First-principles data

| Formula | Case | Theory | Remark | Thermochemical threshold energy at 0 K [eV] |
|---|---|---|---|---|
| dissociative ionization of gaseous YH2(NH2) into YH(NH2) + H⁺ + 2 e⁻ by electron impact | - | B2GP-PLYP-D3(BJ)//ωB97X-D3(BJ) | not checked against measurements | 16.54 |
| gas-phase dissociative electron attachment e⁻ + GeH3Et → GeH3⁻ + C2H5 | - | CCSD(T)//ωB97X-D3(BJ) | not checked against measurements | 1.58 |
| electron-impact cracking of NBr2 gas to NBr⁺ + Br + 2e⁻ | - | PBE0-D3(BJ)//ωB97X-D3(BJ) | not checked against measurements | 12.23 |
| dissociative electron attachment to gas-phase SnF producing Sn⁻ and F | - | ωB97M-V//ωB97X-D3(BJ) | not checked against measurements | 3.81 |
| dissociative electron attachment to gas-phase AlCl(OH2) producing AlCl⁻ and H2O | - | ωB97M-V//ωB97X-D3(BJ) | not checked against measurements | 0.30 |
| electron-impact cracking of SnClBr gas to SnCl⁺ + Br + 2e⁻ | - | r2SCAN-D4//ωB97X-D3(BJ) | not checked against measurements | 10.69 |
| dissociative ionization of gaseous InCl2(PH3) into InCl(PH3) + Cl⁺ + 2 e⁻ by electron impact | - | PBE0-D3(BJ)//ωB97X-D3(BJ) | not checked against measurements | 15.15 |
| gas-phase dissociative ionization e⁻ + Si(iBu)Cl2 → Si(iBu)Cl + Cl⁺ + 2 e⁻ | - | CCSD(T)//ωB97X-D3(BJ) | not checked against measurements | 16.23 |
| the gas-phase ion-pair formation e⁻ + CHCl2I → CHClI⁺ + Cl⁻ + e⁻ | - | ωB97M-V//ωB97X-D3(BJ) | not checked against measurements | 7.56 |
| gas-phase dissociative ionization e⁻ + WCl5(SMe) → WCl5⁺ + SMe + 2 e⁻ | - | B2GP-PLYP-D3(BJ)//ωB97X-D3(BJ) | not checked against measurements | 10.17 |
| dissociative ionization of gaseous GeFI2 into GeFI + I⁺ + 2 e⁻ by electron impact | - | ωB97M-V//ωB97X-D3(BJ) | not checked against measurements | 11.04 |
| gas-phase dissociative ionization e⁻ + In(hmds) → In + hmds⁺ (rearranged) + 2 e⁻ | hmds: bis(trimethylsilyl)amido | B2GP-PLYP-D3(BJ)//ωB97X-D3(BJ) | not checked against measurements | 9.26 |